First-principles data

crystal & symmetry & functional & static permittivity & lab value \\
\hline
Rh11VO18 & P3 & r2SCAN+U, with HSE06's ε∞ & 11 & - \\
MnV5O12 & P2/c & r2SCAN+U, with HSE06's ε∞ & 34 & - \\
Al2O3 & Cm & hybrid DFT (HSE06) & 8 & Al2O3 (α, R-3c): static permittivity = 9.5 (ceramic, approximate) \\
Nd2Zr3O9 & P-1 & DFT (r2SCAN) & 31 & - \\
LiBiI4 & P2/m & r2SCAN+D4 & 15 & - \\
Li2O2 & P-6 & DFT (r2SCAN) & 9 & - \\
La2Be2O5 & C2/c & DFT (r2SCAN) & 37 & static permittivity = 25 \\
YTiTaO6 & P-3 & r2SCANh & 30 & YTiTaO6 (Pbcn): static permittivity = 22.1 (ceramic, at microwave frequency) \\
NaAl(CN2)2 & C2/m & B3LYP & 8 & - \\
Zn2SnGeN4 & I-4 & r2SCANh & 11 & - \\
InNbO3 & R3m & DFT (r2SCAN) & 53 & - \\
NaLi5Zn3Se3S3 & P31m & DFT (r2SCAN) & 11 & - \\